Computed values

At the LAK on r2SCAN geometries level, an O atom (bonded to 2 In, 1 Ga and 1 Zn; 2.41 Å from the defect) at an O vacancy (charge +2; the missing O was bonded to 2 In and 2 Zn; nearest metals In at 2.0 Å, Zn at 2.2 Å, Zn at 2.3 Å, Ga at 3.4 Å and Ga at 3.8 Å) in low-density amorphous InGaZnO$_4$ (5.24 g/cm³) (remark: such values missed their lab check; a learned potential made the glass; includes a lasting rearrangement of the glass) shows a ¹⁷O quadrupolar coupling constant C_Q of 3.46 MHz.